Simulation summary

formula & space group & system & theory & result \\
\hline
silicon carbide & No. 186 & recoil event initiated on the carbon sublattice, 4H, [0.45 0.55 -1 0.12] PKA from one of the symmetry-inequivalent sites, CN = 4 (Si), 192-atom box, 0 K, 26° off a NN direction, impact parameter b = 0.8 Å for C at 3.0 Å downrange & r²SCAN molecular dynamics & greatest kinetic energy of any other atom (after a recoil of 42.8 eV) 10.5 eV; greatest kinetic energy of any other atom (after a recoil of 46.9 eV) 11.1 eV; greatest kinetic energy of any other atom (after a recoil of 51.4 eV) 13.5 eV \\
IGZO & - & recoil event initiated on the oxygen sublattice, layered Ga/Zn-ordered phase, b < a < c, coordinated to 1 Ga + 3 In, 182 atoms, T = 0 K, direction about 3° from [1̄00] at 28° to the closest bond, passing 1.1 Å from the In atom 2.0 Å along the path & r²SCAN molecular dynamics & greatest kinetic energy of any other atom (after a recoil of 11.9 eV) 1.9 eV; greatest kinetic energy of any other atom (after a recoil of 14.3 eV) 2.3 eV; greatest kinetic energy of any other atom (after a recoil of 17.2 eV) 2.7 eV; greatest kinetic energy of any other atom (after a recoil of 24.8 eV) 7.8 eV \\
gallium(III) nitride & No. 186 & recoil event initiated on the gallium sublattice, wurtzite, PKA bonded to 4 N, 192-atom supercell at 0 K, recoil along [-0.7 1 -0.3 0.12], 50° from the nearest bond direction, impact parameter 0.8 Å to the Ga atom 3.1 Å ahead & r²SCAN molecular dynamics & greatest kinetic energy of any other atom (after a recoil of 32.6 eV) 7.3 eV; greatest kinetic energy of any other atom (after a recoil of 35.7 eV) 8.1 eV \\
boron nitride & - & recoil event initiated on the boron sublattice, hexagonal BN structure, atom with 3 N neighbours, 192 atoms at 0 K, lattice from r2SCAN+rVV10, recoil direction [-0.54 -0.46 1 0.4] (43° from a bond), passing 0.8 Å from the B atom 5.0 Å along the path & r²SCAN molecular dynamics & greatest kinetic energy of any other atom (after a recoil of 11.9 eV) 1.5 eV; greatest kinetic energy of any other atom (after a recoil of 14.3 eV) 1.5 eV; greatest kinetic energy of any other atom (after a recoil of 17.2 eV) 1.6 eV; greatest kinetic energy of any other atom (after a recoil of 20.6 eV) 2.1 eV; greatest kinetic energy of any other atom (after a recoil of 24.8 eV) 2.5 eV; greatest kinetic energy of any other atom (after a recoil of 29.7 eV) 2.2 eV \\